formula & space group & system & method & result \\
\hline
Sn2SiSSe5 & P3m1 & - & r2SCAN+rVV10 & hole mass (harmonic mean over directions) 0.560 m_e \\
V2CoGa & Immm & strained +2.25% in shear between [001] and [010] & PBEsol & density of states within about 0.2 eV of the Fermi level 0.888 states/eV per atom; mean Fermi velocity 2.521 10⁵ m/s; energy relative to the unstrained cell 1.659 meV/atom; shear stress 1.932 GPa \\
Ni5IrGe3 & Amm2 & - & r2SCAN & elastic Debye temperature 379.9 K \\
DyZnAl & P-62m & - & SevenNet-l3i5 (machine-learned potential) & lowest optical phonon at the zone centre (negative if imaginary) 66.73 cm⁻¹ \\
ordered Cd0.25Hg0.75S & R3m & ε_[11-20] = +2.4%, uniaxial & HSE06 & computed smallest direct gap 0.634 eV \\
AgCu6In & P-6m2 & - & PET-OMat-S (machine-learned potential) & volume 13.8 Å³ per atom \\
HgFeRh4Al2 & P4/mmm & - & N12 & formation energy -0.45 eV per atom \\
Ag2CuIn & P3m1 & - & WC & mean Fermi velocity 11.13 10⁵ m/s \\
NaCoCl3 & Cmc21 & - & HSE06+D3(BJ) & magnetic moment 0.60 μB per atom \\
In3Ga4Sb4As3 & R3m & - & PBEsol & formation energy -0.11 eV per atom \\
Ti6IrBi & Pm-3 & external pressure of 6 GPa & MGGAC & density of states within about 0.2 eV of the Fermi level 0.933 states/eV per atom \\
TiNi5 & Cmmm & (001) in-plane biaxial strain of -0.75% & PBEsol & computed band gap 0.00 eV \\